DFT results

neodymium tungstate in C2/c by DFT (r2SCAN) (remark: 4f moments left out) → magnetic moment 0.00 μB/atom
HgPb4 in R-3m by DFT (r2SCAN) → magnetic moment 0.00 μB/atom
Y12Bi3PO28 in C2/m by r2SCANh → magnetic moment 0.00 μB/atom
Cd4Te2SeS in I-42m by r2SCAN+rVV10 → magnetic moment 0.00 μB/atom
CrTa3Se6 in P6322 by DFT (r2SCAN) → magnetic moment 0.31 μB/atom
PtGaGe in F-43m by DFT (r2SCAN) → magnetic moment 0.00 μB/atom
Tl3(CO3)F in P21 by r2SCAN+rVV10 → magnetic moment 0.00 μB/atom
Ca2AgAl in Cmcm by DFT (r2SCAN) → magnetic moment 0.00 μB/atom